Calculated properties

At the r2SCAN+rVV10 level, Ge4Se3S [P-1] shows a sulfur electric field gradient (V_zz) of -6.67 ×10²¹ V/m², an asymmetry parameter η of the S EFG tensor of 0.02, an absolute value of eQV_zz/h at the sulfur nucleus of 11.2 MHz and a highest pure quadrupole resonance frequency of sulfur of 5.60 MHz.

At the r²SCAN level, SrAgAlF6 [P-31c] shows a silver electric field gradient (V_zz) of 6.84 ×10²¹ V/m², an asymmetry parameter η of the Ag EFG tensor of 0.00, a strontium electric field gradient (V_zz) of 7.92 ×10²¹ V/m², an asymmetry parameter η of the Sr EFG tensor of 0.00, an absolute value of eQV_zz/h at the strontium nucleus of 58.4 MHz and a highest pure quadrupole resonance frequency of strontium of 9.74 MHz.

According to r²SCAN, SnV3 [Pm-3n, #223] has a vanadium electric field gradient (V_zz) of -2.77 ×10²¹ V/m², an asymmetry parameter η of the V EFG tensor of 0.45, an absolute value of eQV_zz/h at the vanadium nucleus of 3.48 MHz, a highest pure quadrupole resonance frequency of vanadium of 0.730 MHz, a tin electric field gradient (V_zz) of 2.90 ×10²¹ V/m² and an asymmetry parameter η of the Sn EFG tensor of 0.00.

At the r²SCAN level, ZrCaGeO5 [P-1, #2] shows a calcium electric field gradient (V_zz) of 4.54 ×10²¹ V/m², an asymmetry parameter η of the Ca EFG tensor of 0.68, an absolute value of eQV_zz/h at the calcium nucleus of 4.48 MHz, a highest pure quadrupole resonance frequency of calcium of 0.914 MHz, a germanium electric field gradient (V_zz) of 4.57 ×10²¹ V/m² and an asymmetry parameter η of the Ge EFG tensor of 0.90.

According to r²SCAN, Sn4AgRh3Sr2 [P-4m2, #115] has a strontium electric field gradient (V_zz) of 1.81 ×10²¹ V/m², an asymmetry parameter η of the Sr EFG tensor of 0.65, an absolute value of eQV_zz/h at the strontium nucleus of 13.3 MHz, a highest pure quadrupole resonance frequency of strontium of 2.15 MHz, a silver electric field gradient (V_zz) of 6.08 ×10²¹ V/m² and an asymmetry parameter η of the Ag EFG tensor of 0.00.

At the r²SCAN level, Ni4HfMg3 [P4/mmm, #123] shows a hafnium electric field gradient (V_zz) of 5.51 ×10²¹ V/m², an asymmetry parameter η of the Hf EFG tensor of 0.00, an absolute value of eQV_zz/h at the hafnium nucleus of 449 MHz and a highest pure quadrupole resonance frequency of hafnium of 96.2 MHz.

At the r2SCAN+rVV10 level, TlN2H6Br [C2/c, #15] shows a thallium electric field gradient (V_zz) of -20.3 ×10²¹ V/m², an asymmetry parameter η of the Tl EFG tensor of 0.52, a nitrogen electric field gradient (V_zz) of -6.48 ×10²¹ V/m², an asymmetry parameter η of the N EFG tensor of 0.11, an absolute value of eQV_zz/h at the nitrogen nucleus of 3.21 MHz and a highest pure quadrupole resonance frequency of nitrogen of 2.49 MHz.

According to r2SCAN+U, sodium hexachlorotitanate(III) (Na3TiCl6) [P21/c, #14] has a titanium electric field gradient (V_zz) of 9.14 ×10²¹ V/m², an asymmetry parameter η of the Ti EFG tensor of 0.04, an absolute value of eQV_zz/h at the titanium nucleus of 54.6 MHz and a highest pure quadrupole resonance frequency of titanium of 11.7 MHz.